First-principles data

PET-MAD-S 1.6+D3(BJ) (machine-learned potential) predicts that tantalum(V) oxide in Pmmn (lattice fixed to that of V2O5) has a lowest zone-centre optic mode frequency (negative when imaginary) of 44.55 cm⁻¹.

r2SCAN+D3(BJ)-ATM gives CaCdZnS3 in Cm a lowest zone-centre optic mode frequency (negative when imaginary) of 51.28 cm⁻¹, a direction-averaged optical dielectric constant of 4.702 and a mean long-wavelength refractive index of 2.168.

HISS predicts that BaAg2SnO4 in I222 has a lowest zone-centre optic mode frequency (negative when imaginary) of 44.95 cm⁻¹.

DFT (PBEsol) predicts that Mg2EuAs2 in P-3m1 (-0.5% biaxial strain in the (0001) plane) has a lowest zone-centre optic mode frequency (negative when imaginary) of 104.9 cm⁻¹.

DFT (r2SCAN) gives ordered FrTlI1.5Br0.5 in Pm (+2% axial strain along [001] at fixed cross-section) a lowest zone-centre optic mode frequency (negative when imaginary) of 12.99 cm⁻¹.

PET-OMAD-S (machine-learned potential) gives Ta3Mo2Rh in P4/mmm a lowest zone-centre optic mode frequency (negative when imaginary) of 73.72 cm⁻¹.

hybrid DFT (HSE06) predicts that CaNPtSi in P4/nmm has a lowest zone-centre optic mode frequency (negative when imaginary) of 78.73 cm⁻¹.

DFT (PBEsol) gives AlSi2Sr in P-3m1 a lowest zone-centre optic mode frequency (negative when imaginary) of 76.14 cm⁻¹, an e-ph resistivity at 300 K (I ∥ ab) of 35.91 micro-ohm cm, a phonon resistivity ρ_ph parallel to c at T = 300 K of 121.2 micro-ohm cm, a λ_ep of 0.321 and a conduction-electron mean free path at 300 K of 8.286 nm.